First-principles data

bare Si0.5Ge0.5(100), with buckled dimers (p(2×2)) versus amorphous SiO2 with 4.1 OH per nm², initial uptake of SiCl4 with no inhibitor, precursor at 10 Pa
functional: transition-state theory on rev-vdW-DF2//r2SCAN+rVV10 (no better than guessing on published processes)
remark: this method missed its lab check on sticking probabilities; first steps on ideal surfaces, not a film's selectivity; one patch of a glass that a learned potential made; the limits are for a further step that takes 1 s or no time; the reference surface relaxed to a lower form; the slab has a lower form; this approach missed its lab check on selectivity; uptake on bare SiGe is rough
log10[r_uptake(bare SiGe)/r_uptake(SiO2)] at 500 °C (lower bound): 3.4
log10[r_uptake(bare SiGe)/r_uptake(SiO2)] at 600 °C (lower bound): 1.8
upper bound on log₁₀[r_uptake(bare SiGe)/r_uptake(SiO2)] at T = 500 °C: 4.9
upper bound on log₁₀[r_uptake(bare SiGe)/r_uptake(SiO2)] at T = 600 °C: 4.6